Simulation summary

Sc2ZnAl3 in R-3m
functional: AM05
electronic density of states near the Fermi level (within about 0.2 eV): 0.721 states/eV per atom

orthorhombic Ta2ZrC2 in No. 71
functional: LDA
electronic density of states near the Fermi level (within about 0.2 eV): 0.317 states/eV per atom

CrB-type zirconium monosilicide
functional: HISS
electronic density of states near the Fermi level (within about 0.2 eV): 0.204 states/eV per atom

LaPdSi in P-6m2, +1.2% uniaxial strain along [1-100]
functional: HISS+SOC
electronic density of states near the Fermi level (within about 0.2 eV): 0.533 states/eV per atom
mean Fermi speed: 5.287 10⁵ m/s
strain energy E_s: 0.902 meV atom⁻¹
σ_uniaxial (tensile > 0): 1.003 GPa

tetragonal Al2ZnMgSr in No. 119
functional: PBEsol+D3(BJ)
electronic density of states near the Fermi level (within about 0.2 eV): 0.454 states/eV per atom

trigonal CrCu2O2 in No. 164
functional: r²SCAN
remark: not the ground state
electronic density of states near the Fermi level (within about 0.2 eV): 0.305 states/eV per atom
spin polarization near E_F: 71.16 %
largest local spin magnetic moment μ_spin: 2.459 μ_B

RhSn2 in I4/mcm
functional: r²SCAN
electronic density of states near the Fermi level (within about 0.2 eV): 0.379 states/eV per atom

tetragonal InWV2 in No. 123, on the lattice of Ti2WIn
functional: GGA-PBEsol
electronic density of states near the Fermi level (within about 0.2 eV): 1.028 states/eV per atom
mean Fermi speed: 2.185 10⁵ m/s
spin polarization near E_F: 14.21 %
largest local spin magnetic moment μ_spin: 0.206 μ_B

trigonal WSnSSe3 in No. 156, on the lattice of TiWSSe3
functional: rev-vdW-DF2
electronic density of states near the Fermi level (within about 0.2 eV): 0.364 states/eV per atom

hexagonal GaAgSc in No. 187
functional: r²SCAN
electronic density of states near the Fermi level (within about 0.2 eV): 0.660 states/eV per atom
mean Fermi speed: 4.420 10⁵ m/s
ħω_p (directional average): 5.019 eV
Drude ħω_p (ab-plane component): 4.005 eV
bare c-axis plasma frequency ω_p,c: 6.596 eV
ρ_0λ averaged over transport directions: 10.89 10⁻¹⁶ Ω m²

tetragonal Ni5SiAs in No. 123
functional: AM05
electronic density of states near the Fermi level (within about 0.2 eV): 0.581 states/eV per atom

PdAg in Fd-3m
functional: PBEsol+SOC
remark: doubtful
electronic density of states near the Fermi level (within about 0.2 eV): 0.528 states/eV per atom